Simulation summary

Compound & Space group & Theory & ion-clamped dielectric constant from the HSE06 hybrid functional \\
\hline
SnTi₂O₆ & Pbcn, #60 & HSE06, on the structure from r2SCAN & 5.18 \\
NaAlC₂N₄ & Pnma, #62 & HSE06, on the structure from r2SCAN+rVV10 & 2.84 \\
SiSe & Cmc2₁, #36 & HSE06, on the structure from r2SCAN+D4 & 12.44 \\
beta-MnO₂ & P4₂/mnm, #136 & HSE06, on the structure from r2SCAN+U & 8.50 \\